DFT results

| Compound | Symmetry | Functional | Result |
|---|---|---|---|
| Ru2SmSi2 (100) surface | P2_1/m, #11 | DFT (r2SCAN) | WF 4.2 eV |
| Pd2V4C3 | P-3m1, #164 | DFT (r2SCAN) | average volume per atom 11 Å^3/atom |
| TlGaO2(OH)2 | P21/m | HSE06+D3 | formation enthalpy -1.2 eV/atom |
| Cu2SiSe3 | Imm2, #44 | r²SCAN+rVV10 | G 30 GPa; Young's modulus E 80 GPa |